Compound	Case	Theory	E_B(Ru 3d5/2) (E_F = 0, calibrated to one experimental line) [eV]	ΔBE(Ru 3d5/2) vs. the substrate peak [eV]	Initial-state component of the Ru 3d5/2 binding energy shift with respect to the substrate line [eV]	Ru 3d5/2 XPS shift due to final-state effects, measured from the substrate's own peak [eV]
bare Ru(0001)	surface Ru atom (bonded to 9 Ru, and to N of the adsorbate; 0.1 Å above the adsorbate-free surface's top heavy atom; one of 3 alike) beside intact adsorbed NO, coverage 0.99 per nm²	r2SCAN ΔSCF on r2SCAN+rVV10 geometries	279.73	-0.27	-0.22	-0.05